First-principles data

Task: estimate the r2SCAN meta-GGA result for Mg15Rh3Cu2Hg in C2/m.
Answer: ΔEf -0.17 eV/atom

Q: What does DFT-LDA give for Y2ScC in C2/c (remark: doubtful: it includes the strain energy of another functional's geometry)?
A: The ΔEf is -0.18 eV/atom.

Task: estimate the OFR2 result for Ni6Co3Cu2Al in Immm (remark: doubtful: it includes the strain energy of another functional's geometry).
Answer: ΔEf -0.07 eV/atom

Task: estimate the HSE06 hybrid DFT result for a 2D sheet of V2CdCl6 in C2/m (number of layers: 1) (remark: not the ground state; doubtful: it includes the strain energy of another functional's geometry).
Answer: ΔEf -1.67 eV/atom

Task: estimate the r2SCAN meta-GGA result for Sn3As2S6 in P-3.
Answer: ΔEf -0.28 eV/atom

Q: What does optB88-vdW give for PtSnTe in Pca21 (remark: doubtful: it includes the strain energy of another functional's geometry)?
A: The ΔEf is -0.42 eV/atom.

Task: estimate the DFT (PBEsol) result for HfZr3W4Ag4 in I4mm.
Answer: ΔEf -0.04 eV/atom

Q: What does SCAN+rVV10 give for Zn4SiGe3O12 in R3 (remark: doubtful: it includes the strain energy of another functional's geometry)?
A: The ΔEf is -1.93 eV/atom.

Q: What does HSE06 hybrid DFT give for Rh2AgZn3 in P4/mmm (remark: doubtful: it includes the strain energy of another functional's geometry)?
A: The ΔEf is -0.44 eV/atom.

Q: What does optB88-vdW give for Ag4In in I4/m (remark: doubtful: it includes the strain energy of another functional's geometry)?
A: The ΔEf is -0.02 eV/atom.

Q: What does HSE06 hybrid DFT give for Ti2TaSi5Ge in P1?
A: The ΔEf is -0.54 eV/atom.

Task: estimate the PET-OMat-S (machine-learned potential) result for TiNb2Si3Ge3 in C2.
Answer: ΔEf -0.43 eV/atom

Q: What does DFT (PBEsol) give for Pb4CdS5 in I4/m?
A: The ΔEf is -0.55 eV/atom.

Task: estimate the DFT (PBEsol) result for InAl4P3Sb2 in R3m.
Answer: ΔEf -0.27 eV/atom

Q: What does SevenNet-0 (machine-learned potential) give for Hf6ZrTiN2 in Fm-3m?
A: The ΔEf is -0.82 eV/atom.

Q: What does MACE-MPA-0 (machine-learned potential) give for FePtCu in Imm2?
A: The ΔEf is -0.13 eV/atom.

Q: What does DFT-LDA give for Sc2HfIn in P4/mmm (remark: doubtful: it includes the strain energy of another functional's geometry)?
A: The ΔEf is -0.24 eV/atom.

Q: What does r2SCAN meta-GGA give for Mo4Rh8CoNi3 in Cm?
A: The ΔEf is -0.16 eV/atom.

Task: estimate the DFT (PBEsol) result for MgLaAu4Zn2 in R-3m.
Answer: ΔEf -0.51 eV/atom

Task: estimate the rMS-RPBEl result for NbPt8 in I4/mmm (remark: doubtful: it includes the strain energy of another functional's geometry).
Answer: ΔEf -0.41 eV/atom

Task: estimate the r2SCAN meta-GGA result for Zr3Ti2Zn in P4/mmm.
Answer: ΔEf -0.05 eV/atom

Q: What does r2SCAN+rVV10 give for Ca8Pd5AuZn2 in Fmm2?
A: The ΔEf is -0.60 eV/atom.

Q: What does PET-MAD-S 1.6 (machine-learned potential) give for Sr2Ca2Bi2S in I4/mmm?
A: The ΔEf is -1.51 eV/atom.

Task: estimate the r2SCAN+D3(BJ) result for Zr6AlAs2 in P-62m.
Answer: ΔEf -0.86 eV/atom

Q: What does PET-MAD-S 1.6 (machine-learned potential) give for Y2TeSe in P63/mmc?
A: The ΔEf is -1.82 eV/atom.

Task: estimate the r2SCAN meta-GGA result for ScNi5Ga7 in Imm2.
Answer: ΔEf -0.45 eV/atom

Task: estimate the PET-OMat-S (machine-learned potential) result for Pt6Cu3NiAl6 in I4mm.
Answer: ΔEf -0.50 eV/atom

Task: estimate the PET-OMAD-S (machine-learned potential) result for Ag5In2Sn2 in P-1.
Answer: ΔEf 0.01 eV/atom

Task: estimate the r2SCAN meta-GGA result for PdNiF2 in R-3m (remark: doubtful: it includes the strain energy of another functional's geometry).
Answer: ΔEf -1.17 eV/atom

Task: estimate the r2SCAN meta-GGA result for Cs3TaO4 in I-42m.
Answer: ΔEf -2.39 eV/atom

Task: estimate the PET-MAD-S 1.6 (machine-learned potential) result for Ba2MgBi2 in Cmc21.
Answer: ΔEf -1.03 eV/atom

Q: What does DFT (PBEsol) give for Ru4NiGe5 in C2/m?
A: The ΔEf is -0.21 eV/atom.